Computed values

DD-PBE0 on HSE06 geometries run on monoclinic HfO2 [P2_1/c], defect pair of an interstitial N atom and an interstitial N atom, charge -1, spin 1/2, about Ci symmetry, nucleus: Hf with 7 O at 2.04 to 2.28 Å and 1 N at 2.43 Å, 2.43 Å from the atom with the most spin, mean of 2 alike (remark: hardly checked against measurements for such a metal; the orbital term is left out, and may be large; the isotropic part lacks core polarization) finished: isotropic ¹⁷⁷Hf hyperfine coupling a = 23.4 MHz, axial ¹⁷⁷Hf hyperfine coupling b (A∥ = a + 2b) = 2.86 MHz